crystal	system	method	remark	reaction barrier referenced to the separately adsorbed reactants [eV]
the reaction Ru(C6H6)(chd)* + O* → Ru(cyclo[CH2CHCHCHCHCH])(C6H6)* + OH* on Ru(10-15)	chd: 1,3-cyclohexadiene	optB88-vdW//rev-vdW-DF2	the same calculation in rev-vdW-DF2 missed its lab check	1.85
reaction NH3* + O* → NH2* + OH* on the Mo(321) surface	-	r²SCAN+rVV10//rev-vdW-DF2	the same calculation in rev-vdW-DF2 missed its lab check; a lower minimum lies just before the saddle	0.62
the reaction CH* + O* → OH* + C* on Rh(211)	-	RPBE//rev-vdW-DF2	-	1.10